Computed values

trigonal Ta2CdS4 (space group P3m1, trigonal) was studied in r2SCAN+rVV10, where its enthalpy of formation equals -1.0 eV/atom. Within r2SCAN, monoclinic GeReO4 (space group P2/c, monoclinic) is found to have an enthalpy of formation of -1.6 eV/atom. orthorhombic KC2N3 (space group Amm2, orthorhombic) was studied in r2SCAN, where its enthalpy of formation equals -0.1 eV/atom. Be4SeF6 (space group F-43m) was studied in r2SCAN+rVV10, where its enthalpy of formation equals -2.9 eV/atom. Ta3Cr3SiP2 (space group P-62m) was studied in r2SCAN, where its enthalpy of formation equals -0.6 eV/atom. rhombohedral CoZn2Cs3F9 (space group R-3m, rhombohedral) was studied in r2SCAN+U, where its enthalpy of formation equals -2.7 eV/atom. Within PBE, tetragonal AuPd2NaSb (space group P4/nmm, tetragonal) is found to have an enthalpy of formation of -0.3 eV/atom. rhombohedral TaCuO3 (space group R-3c, rhombohedral) was studied in r2SCAN, where its enthalpy of formation equals -2.2 eV/atom. Within r2SCAN, KBC7 (space group P-6m2) (no spin) is found to have an enthalpy of formation of -0.1 eV/atom. cubic BiRbF6 (space group Fm-3m, cubic) was studied in r2SCAN, where its enthalpy of formation equals -2.4 eV/atom. Within r2SCAN+rVV10, orthorhombic MgNiC2N4 (space group Pnnm, orthorhombic) is found to have an enthalpy of formation of -0.4 eV/atom. Within r2SCANh, LiLu5Ti2O12 (space group P21/c) is found to have an enthalpy of formation of -3.6 eV/atom.